Q: What does DFT-PBEsol give for the (001) surface plane of Ca₂Ni in Cmcm, orthorhombic (9.9 Å thick layer)?
A: The mean density of states in a window of roughly ±0.2 eV centred on EF is 0.749 states/eV per atom.

Q: What does PET-OMat-S (machine-learned potential) give for Tl substituting for Al in Pt4Pd3Al in C2/m (1 in 4)?
A: The substitution energy E_sub is 2.83 eV.

Q: What does DFT (LDA) give for the (010) surface plane of AgAlS₂ in Pna2₁, orthorhombic (15.7 Å thick layer)?
A: The ionization potential is 6.30 eV.

Task: estimate the HSE12s result for the (100) surface plane of CaRuIrSi₂ in I4̄m2, tetragonal (4.1 Å thick layer).
Answer: mean density of states in a window of roughly ±0.2 eV centred on EF 0.546 states/eV per atom